{"formula": "Si: the Si(001) surface with 2 F and 1 Si added, structure c56b32", "xc": "Our DFT code (PBEsol)", "energy from the start [eV]": 0.34}
{"formula": "Pt/Ir(111) at 50 °C with an interlayer of Re and +2% strain on the slab", "xc": "Our DFT code (PBE)", "d-band centre [eV]": -3.02, "lowest exchange energy with the second layer [eV]": 0.65, "CO adsorption energy [eV]": -1.39, "M-CO stretch of atop CO [cm⁻¹]": 456, "C-O stretch of atop CO [cm⁻¹]": 2063}
{"formula": "HfO2: monoclinic HfO2 with 1 O and 4 H added, in charge state +2, structure e87538", "xc": "Our DFT code (PBEsol)", "energy from the start [eV]": -0.45}
{"formula": "lead copper iodide (PbCuI3)", "sg": "R3m, no. 160", "xc": "r²SCAN+rVV10", "volume [Å³/atom]": 35.6}
{"formula": "BN: monolayer hexagonal BN with 2 C and 1 Si added, and 1 B and 1 N removed, structure 682ea1", "xc": "Our DFT code (PBEsol)", "energy from the start [eV]": -0.94}
{"formula": "4H-SiC, doped with 10^19.1 cm⁻³ B, grown at 2200 °C with anion share 0.9 and 10^−1 bar of hydrogen", "xc": "Our DFT code (r²SCAN)", "remark": "hydrogen from H2 or its compound with the anion, whichever gives it the lower chemical potential", "log10 of the holes per cm³": 18.28, "acceptor level [eV]": 0.165, "supersaturation [eV]": -0.587}
{"formula": "Ru-Ir compound RuIr", "sg": "Pmma, no. 51", "case": "(011) slab", "xc": "r2SCAN", "work function [eV]": 5.18}
{"formula": "Sm2O3", "sg": "Cmc21", "expt.": "Sm2O3 (cubic, Ia-3): band gap 5.0 eV", "xc": "HSE06", "remark": "4f levels left out", "theoretical least direct gap [eV]": 4.71}
{"formula": "BP, doped with 10^19 cm⁻³ Be, grown at 1100 °C with anion share 0.2", "xc": "VASP (PBEsol)", "remark": "an upper limit", "log10 of the compensating charge per cm³": 12}
{"formula": "barium bismuth nitride (Ba3BiN)", "sg": "P63/mmc, no. 194", "case": "(11-20) slab", "xc": "r²SCAN+rVV10", "surface energy [J/m2]": 0.69}
{"formula": "ZnB2S4", "sg": "P21, no. 4", "xc": "HSE06", "theoretical least direct gap [eV]": 3.11}
{"formula": "Pb2ZnTeO6", "sg": "R-3, no. 148", "case": "(01-12) slab", "xc": "the study of adsorption in HSE06 (starting from r²SCAN's structures)", "adsorption energy of H by HSE06 [eV]": -0.01}